{"compound": "CaMgSi2O6 glass", "system": "reaction Ca-O + H2O → Ca-OH + H-O of one molecule with one Ca-O bond, at one 2.56 Å bond picked as typical, with the attacked Ca bonded to 7 O, and the leaving O to 1 Si, 1 Mg and 2 Ca at angles of 92°, 93° and 96° to the bond", "method": "r2SCAN on r2SCAN+rVV10 geometries", "remark": "the same calculation in r2SCAN+rVV10 missed its lab check on reaction energies; a learned potential made the glass; other bonds change too; the search is unsure in glasses with a metal; the molecule falls apart with no barrier", "E(product) − E(empty glass) − E(free molecule) [eV]": 0.41}
{"compound": "Zr2Al2O7 glass", "system": "reaction Al-O + H2O → Al-OH + H-O of one molecule with one Al-O bond, at one 1.79 Å bond picked for a low product, with the attacked Al bonded to 4 O, and the leaving O to 2 Al and 1 Zr at angles of 112° and 135° to the bond", "method": "r2SCAN+rVV10", "remark": "a learned potential made the glass", "calculated Eg (Γ point, unreacted cell without the molecule) [eV]": 4.17}
{"compound": "O(2×2)/Ru(0001) surface with hcp-site O at 1/4 ML coverage", "system": "surface Ru atom (bonded to O and 9 Ru, and to C and Cr of the adsorbate; 1.0 Å below the adsorbate-free surface's top heavy atom; one of 2 alike) beside reacted Cr(CO)6 (split into C5CrO5 (on Ru) and CO (on Ru)), coverage 0.99 per nm²", "method": "r2SCAN ΔSCF on r2SCAN+rVV10 geometries", "remark": "its lab check passed, but had no case like this; other products may be lower", "Ru 3d5/2 core-level binding energy (CLBE, Fermi-level reference, aligned to one measured peak) [eV]": 280.06, "ruthenium 3d5/2 core-electron binding energy shift (ΔCEBE) from the same level in the substrate [eV]": 0.07, "Ru 3d5/2 initial-state shift vs. the substrate line [eV]": 0.10, "ΔBE_final(Ru 3d5/2) vs. substrate peak [eV]": -0.03}
{"compound": "intermediate in the aqueous oxidation of the Si-H bond of SiH2(GeH3)-H (a cluster model of SiGe) by peracetic acid", "system": "3 further explicit waters, etchant at 1 mol/L, multistep oxidation; at this point: adduct", "method": "B3LYP-D4/C-PCM", "interatomic distance r(Si-H) for the bond to the departing group [Å]": 1.492, "length of the new Si-O bond [Å]": 1.980, "angle between the newly formed bond and the leaving-group bond [degrees]": 79}
{"compound": "otherwise clean Ge (001)-2×1 surface with −3.0% in-plane lattice strain", "system": "reaction BH2* → BH* + H* (decomposition of an adsorbed fragment; the group's H moves to a surface Ge atom that is two bonds from its site, and its B atom bonds to a surface Ge atom that is bonded to its site) at the two atoms of one dimer (Ge-BH2 and Ge-H), 2.41 nm² cell", "method": "RPBE//r2SCAN+rVV10", "remark": "not checked against measurements; the surface rearranged as it relaxed", "ΔrE [eV]": 0.70}
{"compound": "amorphous InGaZnO4 with 6.9 OH per nm²", "system": "etch step *In + *OH + HF(g) + NH3(g) → *In-F + H2O(g) + NH3(g) (HF turning OH into H2O, with NH3 as the proton's relay, with its F going to In), 1.16 nm² cell", "method": "HSE06-D3(BJ)//r2SCAN+rVV10", "remark": "not checked against measurements; one patch of a glass that a learned potential made; other bonds change too; the surface is metastable, as it has a lower form", "reaction energy ΔE = E(separated products) − E(separated reactants) [eV]": -0.26}
{"compound": "bare NiSi(010), in the setting Pnma, whose b is the shortest axis", "system": "surface Si atom (bonded to 4 Ni and Si, and to O of the adsorbate; 0.1 Å above the adsorbate-free surface's top heavy atom) beside intact adsorbed acetone, coverage 0.89 per nm²", "method": "RPBE ΔSCF on r2SCAN+rVV10 geometries", "remark": "its lab check passed, but had no case like this; the thin slab distorts; the surface is metastable, as it has a lower form", "Si 2p3/2 core-level binding energy (CLBE, Fermi-level reference, aligned to one measured peak) [eV]": 99.83, "silicon 2p3/2 core-electron binding energy shift (ΔCEBE) from the same level in the substrate [eV]": 0.15}
{"compound": "N dangling bond (backed by two Si) near the interface of SiO2 on Si3N4 (model 2)", "system": "0.9 Å into the amorphous Si3N4 from interface 2", "method": "TASK", "remark": "one site in one model; the glass itself may hold the carrier; the same calculation in HSE06 missed its lab check", "trap energy ET − EV for the 0/-1 transition, with respect to the a-Si3N4 valence band [eV]": 0.50}
{"compound": "zero-bias MIM junction of FE Hf0.5Zr0.5O2(111) (Pca2_1) with Ru(0001) on both sides", "system": "6 cation planes thick, ordered alloy, hcp Ru strained to fit the film, abrupt single-domain model, polarization counted from cubic fluorite, with 1/4 O added for each outermost cation at its top interface, polarized toward the top interface", "method": "PBEsol on r2SCAN+rVV10 geometries", "remark": "not checked against measurements; includes any change in the interface's reconstruction", "relative formation energy ΔEf (stoichiometric interface as zero, O2 reservoir at 0 K, uncorrected) [eV per O added]": -3.17}
{"compound": "isolated neutral Rb–Zr atom pair", "system": "lowest electronic state found, relative to the separate atoms", "method": "scalar-relativistic MP2", "remark": "not checked against measurements", "interaction energy ΔE_int at 0.8 Å [eV]": 465.2, "interaction energy ΔE_int at 0.9 Å [eV]": 304.8, "interaction energy ΔE_int at 1 Å [eV]": 202.5, "interaction energy ΔE_int at 1.1 Å [eV]": 136.3, "interaction energy ΔE_int at 1.2 Å [eV]": 92.73, "interaction energy ΔE_int at 1.3 Å [eV]": 63.39}
{"compound": "gaseous BMe2(CH2tBu)", "system": "name: dimethyl(neopentyl)borane", "method": "ωB97X-D3(BJ)", "ZPVE [eV]": 6.208}
{"compound": "GaMe3 adsorbed on chlorinated rutile TiO2(110), with 2.6 terminal Cl and 2.6 bridging Cl per nm²", "system": "coverage 0.87 per nm², intact", "method": "ωB97M-V//r2SCAN+rVV10", "remark": "not checked against measurements; depends on the slab's thickness; at best metastable, as a reacted form is lower in r2SCAN+rVV10", "electronic adsorption energy ΔE_ads, exothermic negative [eV]": -0.88}
{"compound": "clean TiN(100) versus amorphous SiO2 with a surface OH density of 4.1 per nm²", "system": "initial uptake of MoCl5 after the inhibitor ethanol (100 Pa; a layer with a one-molecule gap in each cell wherever it stays), precursor at 10 Pa", "method": "transition-state theory on optB88-vdW//r2SCAN+rVV10 (no better than guessing on published processes)", "remark": "r2SCAN+rVV10 missed its lab check on sticking probabilities; first steps on ideal surfaces, not a film's selectivity; one patch of a glass that a learned potential made; the slab has a lower form; this approach missed its lab check on selectivity; uptake on TiN(100) is rough", "log10 of the uptake rate ratio, TiN(100) versus SiO2, 250 °C": 0.0}
{"compound": "SiO2 glass", "system": "reaction Si-O + HF → Si-F + H-O of one molecule with one Si-O bond, at one 1.62 Å bond picked as typical, with the attacked Si bonded to 4 O, and the leaving O to 2 Si at an angle of 128° to the bond, before the molecule comes", "method": "r2SCAN+rVV10", "remark": "a learned potential made the glass", "Bader atomic charge Q of the attacked silicon centre [e]": 3.27, "net atomic charge of the leaving O from Bader analysis [e]": -1.63}
{"compound": "Ga2O3 in the amorphous phase", "system": "Ga atom (with a share of the trapped electrons; neighbours O at 1.87 and 1.94 Å; nearest metal Ga at 2.49 Å; 3.2 Å from the defect) at interstitial H (charge -1; as a hydroxyl; nearest metals Ga at 2.4 Å, Ga at 2.4 Å, Ga at 2.8 Å, Ga at 3.2 Å and Ga at 3.4 Å)", "method": "HSE06 ΔSCF on r2SCAN geometries", "remark": "not checked against measurements; a learned potential made the glass; metals trap two of the electrons, and in HSE06 such forms are almost never as stable as charge +1; includes a lasting rearrangement of the glass; without the cell's charged background, about 0.2 eV higher per unit of positive charge", "EB(Ga 2p) − ⟨EB(Ga 2p, defect-free film)⟩ [eV]": 0.09}
{"compound": "the gas-phase ligand exchange CoCl2 + Al(CH3)3 → Co(CH3)Cl + Al(CH3)2Cl", "method": "ωB97X-D3(BJ)", "new Co–C bond length in the first product [Å]": 1.96, "Mayer bond order between the newly bonded Co and C atoms in the first product": 1.05, "partial atomic charge (Hirshfeld) on Co in product 1 [e]": 0.51, "length of the newly formed Al–Cl bond in the second product [Å]": 2.11, "MBO(Al–Cl) for the new bond in the second product": 1.14, "Al Hirshfeld charge (product 2) [e]": 0.58}
{"compound": "encounter complex of RhCl(PF3)2 and NH3 en route to the oxidative-addition product RhH(NH2)Cl(PF3)2 in the gas phase", "system": "singlet", "method": "PBE0-D3(BJ)//ωB97X-D3(BJ)", "remark": "not checked against measurements", "enthalpy minus the summed enthalpies of the isolated reactants, all at 298 K [kJ mol⁻¹]": -149.3}
{"compound": "Y- and Ta-codoped o-ZrO2 (Pca2₁), Y at 6.25% and Ta at 6.25% of the cation sublattice", "system": "(001) film at -2% biaxial strain, one quasi-random Zr28Y2Ta2O64 cell, uniform polarization reversal through the tetragonal structure", "method": "HSE06 on r2SCAN+rVV10 geometries", "remark": "not checked against measurements", "polarization switching barrier [meV per formula unit]": 38.6}
{"compound": "TlSc3B", "space_group": "Pm-3m, #221", "system": "r2SCAN structure", "method": "LAK + Boltzmann transport with a constant mean free path", "remark": "not checked against measurements", "orbital MR (B ⊥ I, Bλ = 100 T nm, three-axis average) [%]": 0.46, "orbital MR (B ⊥ I, Bλ = 1000 T nm, three-axis average) [%]": 15, "three-axis-averaged longitudinal orbital magnetoresistance at Bλ = 100 T·nm [%]": 0.15, "three-axis-averaged longitudinal orbital magnetoresistance at Bλ = 1000 T·nm [%]": 4.6}
{"compound": "gas-phase dissociative ionization e⁻ + Cu(nacnac)(NH3) → Cu(NH3) + nacnac⁺ (rearranged) + 2 e⁻", "system": "nacnac: N,N'-dimethyl-2,4-pentanediiminato", "method": "PBE0-D3(BJ)//ωB97X-D3(BJ)", "remark": "not checked against measurements", "minimum energy thermochemically required for the reaction at 0 K [eV]": 7.95}
{"compound": "aqueous cleavage of the Si-O bond of Si(OH)-O at a corner of the cube Si8O12, whose other corners bear H (a cluster model of SiO2) by H3PO4", "system": "3 further explicit waters, etchant at 1 mol/L, associative path", "method": "ωB97M-V/C-PCM//B3LYP-D4", "remark": "this method missed its lab check", "activation free energy at 25 °C (largest rise from the reactants or any earlier minimum) [kJ mol⁻¹]": 83.8, "per-bond log10 TST rate (rate in s⁻¹) for 1 M etchant at T = 25 °C": -1.9}
{"compound": "substitution of C2H4N4 for H2O in aqueous [Zn(H2O)6]²⁺ to form [Zn(C2H4N4)(H2O)5]²⁺", "system": "ligand, in any protonation state: 3-amino-1,2,4-triazole", "method": "ωB97M-V/SMD//B3LYP-D4 with 12 explicit outer waters", "remark": "this method missed its lab check; the method's mean absolute error on like measurements is 1.8 log units", "lg K for complex formation at 25 °C": 4.3, "standard molar Gibbs energy of reaction at 25 °C [kJ mol⁻¹]": -24.4}
{"compound": "an interstitial N2 molecule in amorphous In-Ga oxide (In:Ga = 1:2)", "system": "at a site beside a void where it rests at charge 0 as an N2 molecule, with N bonded to In at 2.56 Å, and N bonded to no metal, Fermi level at the conduction band minimum, against N2 gas", "method": "DFT-HSE06", "remark": "a learned potential made the glass; not checked against measurements; without dispersion; one site in one model", "defect formation energy, q = 0 [eV]": 1.91}
{"compound": "bare Mo(110)", "system": "reaction [C4H10N]* + MoO2Cl2 → Cl* + [C4H10N]MoO2Cl* at a full inhibitor layer of butylamine (bound by BuNH2 → C4H10N* + ½ H2; 5.9 per nm²), less one molecule per cell,, 1.54 nm² cell", "method": "optB88-vdW//r2SCAN+rVV10", "remark": "not checked against measurements; other bonds change too", "E(adsorbed products) − E(separated reactants) [eV]": -3.95, "net reaction energy with reactants and products at infinite separation [eV]": 0.02}